Calculated properties

Task: estimate the HSE06+D3 result for manganese thiophosphate (MnPS3) (C2/m) (remark: D3 may have made this false; in its own antiferromagnetic order).
Answer: magnetic moment 0.0 μB/atom

Task: estimate the HSEsol result for MnGa4 (Im-3m) (remark: in its own antiferromagnetic order).
Answer: magnetic moment 0.0 μB/atom

Q: What does r2SCAN meta-GGA give for triiron aluminide (Fe3Al) (Fm-3m)?
A: The magnetic moment is 1.9 μB/atom.
In the lab, it shows a saturation moment per atom of 1.3 μB.

Q: What does PBE0 give for trinickel diborate kotoite (remark: in its own antiferromagnetic order)?
A: The magnetic moment is 0.0 μB/atom.